| Formula | Symmetry | System | Method | Remark | Result |
|---|---|---|---|---|---|
| O5Sn2Zn | #63 | (100) surface plane, O5Sn2Zn termination above O5Sn2Zn | r2SCAN meta-GGA | - | direction-averaged surface stress (tensile positive) 1.7 N/m |
| orthorhombic Ru2Si3 | - | (110) surface plane, Si termination above Si and 2 Ru, from the bulk band edges | r2SCAN meta-GGA | - | E_vac − E_CBM 4.21 eV |
| Fe2O7Rb8 | #14 | (010) surface plane, Rb termination above Rb, O, FeO2, Rb, Rb, O, Rb, Rb, FeO2, O, Rb, Rb, Rb, Rb, O, FeO2, Rb and Rb, from the bulk band edges | r2SCAN+U | - | E_vac − E_CBM -0.20 eV |
| Ca2N3V | #15 | (010) surface plane, 2 Ca termination above 2 N, from the bulk band edges | r2SCAN meta-GGA | - | E_vac − E_CBM 0.79 eV |
| Au3Y | #59 | (010) surface plane, a half layer of Au termination above a half layer of Au and YAu | r2SCAN meta-GGA | - | electron work function 4.31 eV |
| NZn2Zr4 | #227 | neutral vacant zirconium site, site 16c at 0 0 0, Zr-rich | r2SCAN meta-GGA | - | unrelaxed defect formation energy 2.26 eV; Δμ_tot 0.0 Bohr magnetons |
| S3SbTl3 | #160 | vacant thallium site, in the growth that favours it most | r2SCAN+rVV10 with HSE06 band edges | further charges may be stable | formation energy for EF in the middle of the band gap 0.46 eV |
| CuGd2RbSe4 | #63 | (001) surface plane, a half layer of RbCuSe termination above Se, from the bulk band edges | r2SCAN+rVV10 | - | E_vac − E_VBM 4.54 eV |
| Pd4Y3 | #148 | (11-20) surface plane, Pd termination above Y | r2SCAN meta-GGA | - | Pd surface-atom displacement along the outward normal, referenced to the slab center -0.12 Å |
| Ba2CrNbO6 | #194 | (10-12) surface plane, a half layer of O termination above Nb | r2SCAN+U | - | m_loc of the uppermost Cr sites 2.12 Bohr magnetons |
| O4SeTe | #9 | vacant oxygen site, site 4a at 0.5 0.25 0.82, in the growth that favours it most | r2SCAN with HSE06 band edges | - | formation energy (charge +2, Fermi level at VBM) -2.14 eV; formation energy (charge +1, Fermi level at VBM) -0.58 eV; formation energy (charge 0, Fermi level at VBM) 1.13 eV; formation energy (charge -1, Fermi level at VBM) 4.00 eV; formation energy (charge -2, Fermi level at VBM) 7.59 eV |
| Bi2O9Se3 | #14 | sulfur substituting for oxygen, site 4e at 0.06 0.05 0.43 | HSE06 hybrid DFT | - | charge-state transition level (0/4+) referenced to the VBM 1.55 eV; charge-state transition level (0/4+) under the CBM 3.23 eV |
| rutile O2Sn | #136 | bismuth substituting for tin, in the growth that favours it most | r2SCAN with HSE06 band edges | - | formation energy for EF in the middle of the band gap 0.75 eV |
| HfMnRhZr | #99 | (101) surface plane, Zr termination above Rh | r2SCAN meta-GGA | - | electron work function 3.50 eV |
| zircon-type CrDyO4 | - | (101) surface plane, Dy termination above O | r2SCAN meta-GGA | - | Dy surface-atom displacement along the outward normal, referenced to the slab center -0.39 Å |
| CN6Si4Y2 | #14 | (011) surface plane, Y (out of YN) termination above N (out of YN) and SiC, from the bulk band edges | r2SCAN meta-GGA | - | E_vac − E_CBM 0.81 eV |
| CsNaMoO4·2H2O | #19 | (001) surface plane, Na termination above O | r2SCAN meta-GGA | - | direction-averaged surface stress (tensile positive) -0.5 N/m |
| Al2CNb3 | #213 | (100) surface plane, a half layer of NbC termination above Al | r2SCAN meta-GGA | - | Nb surface-atom displacement along the outward normal, referenced to the slab center -0.29 Å; C surface-atom displacement along the outward normal, referenced to the slab center -0.86 Å |
| KOH·4H2O | #14 | (11-1) surface plane, a half layer of O2H2 termination above 2 H | r2SCAN+rVV10 | - | filled surface-state level above Ev 0.67 eV; direction-averaged surface stress (tensile positive) 0.5 N/m |
| Y3Mg3RhPtCu | P-6 | (11-20) surface, ending in Mg over 2 Y and, on the other side, ending in 2 Mg over RhPtCu | r2SCAN meta-GGA | - | mean specific surface energy 1.13 J m-2; mean tensile surface stress τ (in-plane average) 1.3 N/m |
| CaPt5 | #191 | (10-10) surface plane, CaPt termination above Pt | r2SCAN meta-GGA | - | electron work function 3.63 eV |
| beta-SnS | Cmcm | (010) surface, ending in Sn over S | r2SCAN+rVV10 | - | Sn surface-atom displacement along the outward normal, referenced to the slab center 0.02 Å |
| HgTe0.743S0.257 | F-43m | random alloy | r2SCAN+rVV10 | - | atomic volume 32.1 Å³ per atom |
| Fe7Co | P4/mmm | (101) surface, ending in half a plane of Fe over 2 Fe and FeCo | r2SCAN meta-GGA | - | electron work function 3.92 eV |